We ran DFT-HSE06 on Bi₂MoNpO₈ (Cmmm) and found that its calculated band gap Eg is 1.5 eV.